Simulation summary

LaCu2Al2 (I4/mmm, #139)
functional: DFT-r2SCAN
modulus of the copper nuclear quadrupole coupling e²Qq/h: 0.214 MHz
highest nuclear quadrupole resonance frequency of copper: 0.107 MHz
Vzz(Al): 0.66 ×10²¹ V/m²
EFG asymmetry parameter η at the Al site: 0.00
modulus of the aluminum nuclear quadrupole coupling e²Qq/h: 2.35 MHz
highest nuclear quadrupole resonance frequency of aluminum: 0.704 MHz

Ba2CaIr (Immm, #71)
functional: r²SCAN+rVV10
modulus of the calcium nuclear quadrupole coupling e²Qq/h: 5.00 MHz
highest nuclear quadrupole resonance frequency of calcium: 1.07 MHz

KHfSe2F (P21/m, #11)
functional: r²SCAN+rVV10
modulus of the hafnium nuclear quadrupole coupling e²Qq/h: 1195 MHz
highest nuclear quadrupole resonance frequency of hafnium: 256 MHz
Vzz(F): 3.81 ×10²¹ V/m²
EFG asymmetry parameter η at the F site: 0.21

LiLaCl4 (I41/a, #88)
functional: r²SCAN+rVV10
modulus of the lanthanum nuclear quadrupole coupling e²Qq/h: 12.3 MHz
highest nuclear quadrupole resonance frequency of lanthanum: 2.63 MHz
Vzz(Cl): -5.12 ×10²¹ V/m²
EFG asymmetry parameter η at the Cl site: 0.17
modulus of the chlorine nuclear quadrupole coupling e²Qq/h: 10.1 MHz
highest nuclear quadrupole resonance frequency of chlorine: 5.08 MHz